Computed values

We ran r2SCAN on an O atom (bonded to 2 In and 1 Ga; 2.78 Å from the defect) at interstitial H (charge -1; as H on metal; nearest metals In at 1.9 Å, In at 2.0 Å, In at 3.6 Å, In at 3.7 Å and In at 3.7 Å) in low-density a-InGaZnO4 (ρ = 5.53 g/cm³) (remark: such values missed their lab check; a learned potential made the glass; usually not the lowest form at this charge) and found that its electric quadrupole coupling constant C_Q of the O-17 nucleus is 5.49 MHz and its quadrupolar asymmetry is 0.35.
We ran HSE06 on r2SCAN geometries on an O atom (bonded to 1 In, 1 Ga and 2 Zn; 2.99 Å from the defect) at an O vacancy (charge 0; the missing O was bonded to 2 In and 2 Zn; nearest metals Zn at 1.7 Å, In at 2.0 Å, Zn at 2.3 Å, In at 2.5 Å and In at 3.2 Å) in amorphous phase of In-Ga-Zn-O with 3:1:2 cation stoichiometry (remark: such values missed their lab check; a learned potential made the glass; it may ionize in a larger cell) and found that its electric quadrupole coupling constant C_Q of the O-17 nucleus is -3.19 MHz.
We ran HSE06 on r2SCAN geometries on an O atom (bonded to 2 In and 1 Ga; to 3 In and 1 Ga without the defect; 3.85 Å from the defect) at interstitial H (charge +1; as a hydroxyl; nearest metals In at 2.5 Å, In at 2.7 Å, In at 2.7 Å, In at 2.9 Å and In at 3.0 Å) in amorphous In-Ga oxide (In:Ga = 3:1) (remark: such values missed their lab check; a learned potential made the glass; includes a lasting rearrangement of the glass) and found that its electric quadrupole coupling constant C_Q of the O-17 nucleus is 5.56 MHz.
When an O atom (bonded to 3 In; 3.75 Å from the defect) at interstitial H (charge +1; as a hydroxyl; nearest metals In at 2.6 Å, In at 2.6 Å, In at 2.6 Å, In at 3.1 Å and In at 3.5 Å) in amorphous In2O3 is calculated with r2SCAN (remark: such values missed their lab check; a learned potential made the glass), the electric quadrupole coupling constant C_Q of the O-17 nucleus is 5.76 MHz and the quadrupolar asymmetry is 0.05.
When an O atom (neighbours Zn at 1.94 Å (which has 4 O), Zn at 1.95 Å (4 O), Zn at 2.01 Å (4 O), Zn at 2.02 Å (3 O); 2.6 Å from the defect) at an O vacancy (charge 0; the missing O was bonded to 1 In and 3 Zn; nearest metals Zn at 1.5 Å, Zn at 1.7 Å, In at 1.9 Å, Zn at 2.5 Å and Zn at 3.6 Å) in amorphous phase of In-Ga-Zn-O with 1:1:4 cation stoichiometry is calculated with r2SCAN (remark: such values missed their lab check; a learned potential made the glass), the electric quadrupole coupling constant C_Q of the O-17 nucleus is 1.61 MHz and the quadrupolar asymmetry is 0.35.
When an O atom (bonded to 3 In; 3.58 Å from the defect) at an O vacancy holding one H (charge -1; as H on metal; the missing O was bonded to 1 In, 1 Ga and 1 Zn; nearest metals In at 2.2 Å, In at 2.6 Å, Ga at 3.3 Å, Zn at 3.6 Å and Ga at 3.8 Å) in amorphous In-Ga-Zn oxide (In:Ga:Zn = 2:1:1) is calculated with LAK on r2SCAN geometries (remark: such values missed their lab check; a learned potential made the glass; it may ionize in a larger cell; metals trap two of the electrons, and in HSE06 such forms are almost never as stable as charge +1; includes a lasting rearrangement of the glass), the electric quadrupole coupling constant C_Q of the O-17 nucleus is 5.58 MHz.
When an O atom (bonded to 3 In and 1 Zn at 2.02 to 2.17 Å) in amorphous phase of In-Ga-Zn-O with 1:1:2 cation stoichiometry (no defects, quench #2) is calculated with LAK on r2SCAN geometries (remark: such values missed their lab check; a learned potential made the glass), the electric quadrupole coupling constant C_Q of the O-17 nucleus is -0.89 MHz.
We ran HSE06 on r2SCAN geometries on an O atom (bonded to 1 In and 3 Zn; to 4 Zn without the defect; 3.71 Å from the defect) at an O vacancy holding one H (charge -1; as H on metal; the missing O was bonded to 1 In and 3 Zn; nearest metals Zn at 1.5 Å, Zn at 1.8 Å, In at 2.0 Å, Zn at 2.5 Å and Zn at 3.1 Å) in amorphous In-Zn mixed oxide with a molar In-to-Zn ratio of 1:3 (remark: such values missed their lab check; a learned potential made the glass; it may ionize in a larger cell; metals trap two of the electrons, and in HSE06 such forms are almost never as stable as charge +1) and found that its electric quadrupole coupling constant C_Q of the O-17 nucleus is 3.36 MHz.
When an O atom (bonded to 2 Ga and 1 Zn at 1.82 to 2.00 Å) in amorphous In-Ga-Zn oxide (In:Ga:Zn = 1:3:6) (defect-free, quenched sample 1) is calculated with HSE06 on r2SCAN geometries (remark: such values missed their lab check; a learned potential made the glass), the electric quadrupole coupling constant C_Q of the O-17 nucleus is 5.40 MHz.
When an O atom (bonded to 1 In and 3 Zn at 1.93 to 2.14 Å) in amorphous In-Zn mixed oxide with a molar In-to-Zn ratio of 1:2 (no defects, quench #1) is calculated with r2SCAN (remark: such values missed their lab check; a learned potential made the glass), the electric quadrupole coupling constant C_Q of the O-17 nucleus is -4.28 MHz and the quadrupolar asymmetry is 0.64.
When an O atom (bonded to 2 In and 1 Ga; 3.40 Å from the defect) at interstitial H (charge +1; as a hydroxyl; nearest metals In at 2.7 Å, In at 2.7 Å, In at 2.7 Å, Ga at 3.0 Å and In at 3.3 Å) in amorphous In-Ga oxide (In:Ga = 1:1) is calculated with HSE06 on r2SCAN geometries (remark: such values missed their lab check; a learned potential made the glass), the electric quadrupole coupling constant C_Q of the O-17 nucleus is 5.73 MHz.
We ran LAK on r2SCAN geometries on an O atom (bonded to 3 Ga; 3.16 Å from the defect) at an O vacancy holding two H (charge +2; as one H on metal and a hydroxyl; the missing O was bonded to 3 Ga; nearest metals Ga at 1.8 Å, Ga at 1.9 Å, Ga at 2.2 Å, Ga at 2.8 Å and Ga at 2.9 Å) in amorphous Ga2O3 (remark: such values missed their lab check; a learned potential made the glass) and found that its electric quadrupole coupling constant C_Q of the O-17 nucleus is 4.67 MHz.